Computed values

We ran transition-state theory on ωB97M-V//r2SCAN+rVV10 (no better than guessing on published processes) on the initial uptake of (tert-butyl)phosphine with no inhibitor on Si0.5Ge0.5(100)-(2×1), with one Cl on each dimer atom versus amorphous SiO2 with 4.1 OH per nm² (precursor at 10 Pa) (remark: r2SCAN+rVV10 missed its lab check on sticking probabilities; first steps on ideal surfaces, not a film's selectivity; one patch of a glass that a learned potential made; the limits are for a further step that takes 1 s or no time; the slab has a lower form; this approach missed its lab check on selectivity; uptake on Cl-terminated SiGe may be too low; uptake on SiO2 may be too low) and found that its lower bound on log10 of the ratio of the uptake rate on Cl-terminated SiGe to that on SiO2 at 400 °C is 13.2, its lower bound on log10 of the ratio of the uptake rate on Cl-terminated SiGe to that on SiO2 at 500 °C is 11.6, its lower bound on log10 of the ratio of the uptake rate on Cl-terminated SiGe to that on SiO2 at 600 °C is 10.4, its log10 relative uptake rate on Cl-terminated SiGe vs. SiO2 at 400 °C (upper limit) is 15.1, its log10 relative uptake rate on Cl-terminated SiGe vs. SiO2 at 500 °C (upper limit) is 13.3 and its log10 relative uptake rate on Cl-terminated SiGe vs. SiO2 at 600 °C (upper limit) is 11.9.